First-principles data

compound, symmetry, system, functional, remark, surface energy [J/m²]
Nb2WSi2 (100), "P4/mbm, tetragonal", 9.8 Å thick layer, HSE12s, doubtful: it includes the strain energy of another functional's geometry, 2.7
RhZn2Ga (010), "P21/m, monoclinic", 8.3 Å thick layer, PBEsol, -, 1.3
RuIr3 (10-11), "P63/mmc, hexagonal", 9.6 Å thick layer, r2SCAN+SOC, -, 2.9
Sr4Ag (001), "I4/m, tetragonal", 6.0 Å thick layer, HSE06, doubtful: it includes the strain energy of another functional's geometry, 0.4
Mg6Pt2Ag (10-11), "P-3m1, trigonal", 14.4 Å thick layer, optPBE-vdW, doubtful: it includes the strain energy of another functional's geometry, 0.8
LaAuN (100), "P4/nmm, tetragonal", 5.5 Å thick layer, TM, doubtful: it includes the strain energy of another functional's geometry, 1.6
Ni3AuSn6 (11-20), "R-3m, rhombohedral", 6.4 Å thick layer, MACE-MPA-0 (machine-learned potential), -, 0.7
TiTaW (11-20), "P3m1, trigonal", 6.8 Å thick layer, EAM (force field), -, 1.9
PtAu4Ag4 (001), "I4/mmm, tetragonal", 6.2 Å thick layer, EAM (force field), -, 1.1
Sr2CaBN3 (110), "P4/mmm, tetragonal", 10.4 Å thick layer, PET-OMat-S (machine-learned potential), -, 0.4
PdAgZnIn (110), "F-43m, cubic", 6.8 Å thick layer, PBEsol, -, 0.9
Pt4In (100), "I4/m, tetragonal", 9.4 Å thick layer, r2SCAN+SOC, doubtful: it includes the strain energy of another functional's geometry, 1.7
Sc6IrAg5 (010), "Cmmm, orthorhombic", 14.3 Å thick layer, PBEsol, -, 1.3
Ru2CuO6, P42/mnm, "(100) surface, 9.0 Å film", BEEF-vdW, doubtful: it includes the strain energy of another functional's geometry, 1.0
Ba2HgSb2 (100), "Cmc21, orthorhombic", 9.7 Å thick layer, PET-OMat-S (machine-learned potential), -, 0.4
CsTiO6I (11-20), "P312, trigonal", 10.4 Å thick layer, r2SCAN, -, 0.6
CaPd4P2 (001), "P42/mnm, tetragonal", 9.2 Å thick layer, r2SCAN+D3(BJ), -, 1.7
BaPdGe2 (11-20), "R-3m, rhombohedral", 4.3 Å thick layer, r2SCAN, -, 0.8
TaMn2Ge (110), "Fm-3m, cubic", 8.3 Å thick layer, CHGNet 0.3.0 (machine-learned potential), -, 1.1
FeAl6Ge2 (10-10), "P-62m, hexagonal", 11.7 Å thick layer, PBEsol, -, 0.9
ordered In0.5Ga0.5As (100), "P-4m2, tetragonal", 6.2 Å thick layer, PBEsol, -, 0.6
AuBi2Te (11-20), "R-3m, rhombohedral", 8.3 Å thick layer, r2SCAN, -, 0.5
FeIr8, I4/mmm, "(110) surface, 11.4 Å film", MACE-MPA-0 (machine-learned potential), -, 2.7
TiCoP (010), "Pnma, orthorhombic", 5.3 Å thick layer, PBEsol, -, 3.0
CdInSbS (11-20), "R3m, rhombohedral", 4.4 Å thick layer, TM, doubtful: it includes the strain energy of another functional's geometry, 0.3
HgTlCl, P4/nmm, "(100) surface, 8.7 Å film", PBEsol, -, 0.2
Ru2IrCo, P-6m2, "(11-20) surface, 5.3 Å film", SevenNet-l3i5 (machine-learned potential), -, 3.0
ordered Hf0.5Ti0.5S2 (100), "P21, monoclinic", 17.4 Å thick layer, SevenNet-l3i5 (machine-learned potential), -, 0.4
GaAl2N3, I-4m2, "(100) surface, 6.3 Å film", r2SCAN+D3(BJ), -, 2.6
Pb3TeO4I2 (010), "Amm2, orthorhombic", 8.6 Å thick layer, PBEsol, -, 0.5
VGaO3 (010), "Cmcm, orthorhombic", 12.1 Å thick layer, PBEsol, not the ground state, 0.9
IrCo, P-6m2, "(11-20) surface, 7.9 Å film", r2SCAN, -, 2.8